According to HSE06, a (100)-oriented Rb<sub>4</sub>OBr<sub>2</sub> surface (I4/mmm) (film 5.4 angstroms in thickness) has a theoretical bandgap of 1.89 eV.
At the r²SCAN+rVV10 level, gamma-LiFeO<sub>2</sub> shows a magnetic moment of 1.24 Bohr magnetons per atom.
At the HISS level, the (010) surface of TiRu6Al5 (Cmmm) (6.3 Å film) shows an E<sub>vac</sub> − E<sub>F</sub> of 4.82 eV.
According to AM05, MgVGe (P4/nmm) has a DOS near E<sub>F</sub> (about ±0.2 eV) of 0.520 states/eV per atom.
At the MACE-MPA-0 (machine-learned potential) level, the Pb<sub>Sr</sub> defect in Sr<sub>2</sub>SnO<sub>4</sub> (P4<sub>2</sub>/ncm) (1 out of 8) shows a ΔE<sub>sub</sub> of 3.78 eV.
According to PBEsol, AlSn<sub>5</sub>Ge<sub>8</sub>Te<sub>14</sub> (P1) (two solute atoms near each other) (remark: doubtful) has a pair interaction energy E<sub>int</sub> (negative values indicate attraction) of -0.209 eV.
According to PBEsol+DMFT, Zr2Fe3Si (P63/mmc) has a largest local d moment surviving at long times in the paramagnet of 0.896 Bohr magnetons and a largest instantaneous d-shell magnetic moment of 1.946 Bohr magnetons.
According to HSE06, Hg<sub>3</sub>Zn<sub>2</sub>Se<sub>5</sub> (Cm) has a theoretical largest energy gap near the Fermi level of 0.381 eV and a theoretical energy gap between occupied and unoccupied states of 0.381 eV.
At the r²SCAN level, a neutral Cr vacancy in Cr2Co (I4/mmm) (27-atom cell) shows a mean outward NN displacement Δr around the defect of -0.027 Å and a largest displacement of a host atom of 0.144 Å.
According to PBEsol, the neutral V<sub>Se</sub> defect (site 1 of 3) in Pb<sub>8</sub>S<sub>3</sub>Se<sub>3</sub>Te<sub>2</sub> (Pm) (supercell of 32 atoms) (remark: doubtful) has a net spin magnetisation per cell of 0.196 Bohr magnetons and a highest spin moment of any atom of 0.024 Bohr magnetons.
According to PBEsol, a (110)-oriented PtNiCu<sub>3</sub> surface (Imm2) (film 6.3 angstroms in thickness) has a DOS near E<sub>F</sub> (about ±0.2 eV) of 0.925 states/eV per atom.
According to HSE06, the Sb<sub>Pb</sub> defect in Sr<sub>4</sub>PbO<sub>5</sub> (I4) (1 out of 4) (remark: doubtful: a missing or small moment may come from starting with too little spin, or none) has a theoretical largest energy gap near the Fermi level of 2.552 eV and a theoretical energy gap between occupied and unoccupied states of 0.000 eV.